DFT results

Formula, Space group, System, Theory, Remark, Result
AlMe3 adsorbed on α-cristobalite SiO2(101) with 4.9 OCH3 per nm², -, "adsorbed without dissociation, 0.61/nm²", r²SCAN+rVV10, "not checked against measurements; at best metastable, as a reacted form is lower in r2SCAN+rVV10", adsorption energy (against half a free Al2Me6 molecule) -0.50 eV
amorphous InGaZnO4 (cooled at 270 K/ps), -, "H atom (neighbours Ga at 1.66 Å (which has 4 O), In at 2.31 Å (4 O); nearest O at 2.62 and 2.62 Å) at an O vacancy holding one H (charge +1; as H on metal; the missing O was bonded to 2 In and 1 Ga; nearest metals Ga at 1.9 Å, In at 2.3 Å, In at 2.6 Å, Zn at 2.8 Å and In at 3.1 Å)", DFT-r2SCAN, "such values missed their lab check, which had only other elements; a learned potential made the glass", quadrupole coupling C_Q of ²H 0.055 MHz; field-gradient asymmetry η 0.14
β-Si3N4(0001) bearing 6.0 NH2 groups and 6.0 NH groups per nm², -, "reaction N-Hf(C5H5)(NMe2)2* + N2H4 → N-Hf(C5H5)(NMe2)(NHNH2)* + HNMe2 (co-reactant's ligand exchange; following N-H* + HfCp(NMe2)3 → N-Hf(C5H5)(NMe2)2* + HNMe2; the grafted Hf is bonded to one NH of the surface), in-plane supercell area 1.50 nm²", RPBE//r²SCAN+rVV10, r2SCAN+rVV10 missed its lab check on barriers, "activation barrier (from the adsorbed state) 1.20 eV; transition-state energy (relative to the separated reactants) 1.32 eV; reverse barrier (from the adsorbed products) 0.50 eV; overall barrier (largest rise from any state to a later one, desorption included) 1.32 eV"
"HCl-dosed-and-adsorbed Si(100)(2×1)-H (one H atop each dimer atom, 3.4 HCl taken up per nm²)", -, "reaction HCl(g) → HCl(surface, split or whole), 1.18 nm² slab cell", HSE06//r²SCAN+rVV10, "r2SCAN+rVV10 missed its lab check on metals; a rebuilt layer, which a real surface needn't reach", mean reaction energy (from zero up to this coverage) -0.70 eV; mean reaction energy (from 2.5 per nm² up to this coverage) -0.58 eV
bare amorphous Al2O3, -, "surface Al atom (bonded to 3 O, and to O of the adsorbate; 0.2 Å below the adsorbate-free surface's top heavy atom) beside adsorbed atomic O, coverage 0.90 per nm²", r²SCAN+rVV10, "one small patch, and a learned potential made the glass", shortest bond length Al-O 1.68 Å; longest bond length Al-O 1.80 Å; bond length Al-O (to the adsorbate) 1.74 Å
SiI2(CH3)2* dissociation into SiI2CH3* and CH3* on Mo(110), -, -, RPBE//rev-vdW-DF2, not checked against measurements, reaction energy (each species adsorbed separately) 0.06 eV
monoclinic hafnium(IV) oxide, P21/c, "molybdenum replacing hafnium (Mo_Hf), charge -1, spin 3/2, about C1 symmetry, nucleus: Mo with 6 O at 2.02 to 2.24 Å, part of the defect and with the most spin", DD-PBE0 on HSE06 geometries, not checked against measurements, quadrupole coupling eQVzz/h of ⁹⁵Mo -0.85 MHz
the reaction SiF2(CH3)2* → SiF2CH3* + CH3* on Ru(0001), -, -, optB88-vdW//rev-vdW-DF2, not checked against measurements, reaction energy (each species adsorbed separately) -0.60 eV
"slab model of the monoclinic Hf0.5Zr0.5O2 (100) surface (P21/c, free-standing, 6 cation layers)", -, "alternating Hf/Zr planes, (1×2) surface cell, no adsorbates", one-shot HSE06 on r²SCAN+rVV10 orbitals and geometries, not checked against measurements, surface energy (mean of both faces) 1.72 J/m²; energy relative to the bulk monoclinic (P21/c) phase 489.7 meV per cation
amorphous In-Ga-Zn oxide (In:Ga:Zn = 1:1:4), -, "In atom (neighbours O at 2.08, 2.13, 2.14, 2.16 and 2.62 Å; nearest metal Zn at 3.02 Å; 2.49 Å from the defect) at interstitial H (charge +1; as a hydroxyl; nearest metals Zn at 2.3 Å, Zn at 2.4 Å, Zn at 2.4 Å, In at 2.5 Å and Zn at 2.6 Å)", LAK on r²SCAN geometries, "such values missed their lab check, which had only other elements; a learned potential made the glass; includes a lasting rearrangement of the glass", quadrupole coupling C_Q of ¹¹⁵In -216 MHz; field-gradient asymmetry η 0.70